Simulation summary

With PET-OMAD-S (machine-learned potential), we obtain for Pb6S5 (C2/m) (+2% equibiaxial strain in (001), other strain components zero) (remark: without LO-TO splitting) a highest Γ-point phonon frequency of 210 cm^-1.